First-principles data

Within r2SCAN, interstitial H in non-crystalline In-Sc oxide of metal ratio In:Sc = 5:1 (electron chemical potential at the CBM, 12 sampled sites that can bind excess electrons) (remark: a learned potential made the glass; not checked against measurements) is found to have a fraction of sites with stable charge state +1 of 100 %.

Within r2SCAN, an O vacancy holding one H in amorphous In-Al oxide (In:Al = 2:1) (6 sampled sites that can trap electrons, Fermi level at the conduction band minimum) (remark: a learned potential made the glass; not checked against measurements) is found to have a fraction of sites with stable charge state +1 of 100 %.

hydrogen-occupied oxygen vacancy (one H) in a-In-Ga-Sn-O, metal atomic ratio In:Ga:Sn = 1:1:1 (electron chemical potential at the CBM, 6 sampled sites that can bind excess electrons) was studied in r2SCAN (remark: a learned potential made the glass; not checked against measurements), where its fraction of sites with stable charge state +1 equals 100 %.